Simulation summary

Crystal	Case	Method	Remark	Result
amorphous HfO<sub>2</sub> surface with an OH density of 6.7 nm⁻²	trimethylgallium adsorbed on a full inhibitor layer of aniline (bound by aniline + OH* → C6H6N* + H2O; 4.2 per nm²), less one molecule per cell,, 1.19 nm² surface unit cell, gas-phase pressure of 10 Pa	transition-state theory on r2SCAN+rVV10	not checked against measurements; one patch of a glass that a learned potential made; with estimated vibrations	log10 of the equilibrium fractional coverage by the intact molecule, ignoring reactions (250 °C) -6.1
clean (100)-oriented TiN surface	(ethylcyclopentadienyl)(pyrrolyl)ruthenium adsorbed on a full inhibitor layer of acetic acid (bound by AcOH → C2H3O2* + ½ H2; 5.6 per nm²), less one molecule per cell,, 1.78 nm² periodic slab model	optB88-vdW//r2SCAN+rVV10	not checked against measurements; its electronic state is in doubt	molecular adsorption energy (negative if bound) -1.47 eV
amorphous Ta<sub>2</sub>O<sub>5</sub> surface with an OH density of 4.7 nm⁻²	reaction C2H5O* + H2O → EtOH + OH* at a full inhibitor layer of ethanol (bound by EtOH + OH* → C2H5O* + H2O; 4.7 per nm²), 1.27 nm² surface unit cell, gas-phase pressure of 10 Pa	transition-state theory on optB88-vdW//r2SCAN+rVV10	r2SCAN+rVV10 missed its lab check on layers' densities and losses; one patch of a glass that a learned potential made; the slab has a lower form	Arrhenius activation energy of the reaction from the adsorbed state (250 °C) 0.56 eV; log10 of the rate constant of the reaction from the adsorbed state in s⁻¹ (250 °C) 7.2; log10 of the reverse rate constant in s⁻¹ (250 °C) 11.6; Arrhenius activation energy of desorption of the gaseous product (250 °C) 0.54 eV; log10 of the rate constant of desorption of the gaseous product in s⁻¹ (250 °C) 12.5; log10 of the reaction probability per collision (250 °C) -3.8
bare Cu(100)	reaction [C6H6N]* + MoCl5 → Cl* + [C6H6N]MoCl4* at a full inhibitor layer of aniline (bound by aniline → C6H6N* + ½ H2; 3.9 per nm²), 1.01 nm² cell	rev-vdW-DF2//r2SCAN+rVV10	not checked against measurements	reaction energy (from the separated reactants to the adsorbed products) -1.38 eV